Computed values

Within DFT-r2SCAN, CNiPdY₂ (space group P4/mmm, No. 123) is found to have an occupation n_2p per C atom of 3.5 and an E_F-referenced center of mass of the occupied C 2p partial DOS of -3.41 eV.
Within r2SCAN+rVV10, C₁₆H₁₄Cl₂CuN₄S₂ (space group P2₁/c, No. 14) is found to have an elastic tensor component C11 of 19.7 GPa, an elastic tensor component C12 of 15.8 GPa, an elastic tensor component C13 of 8.2 GPa, an elastic tensor component C22 of 28.0 GPa, an elastic tensor component C23 of 9.6 GPa and an elastic tensor component C33 of 26.9 GPa.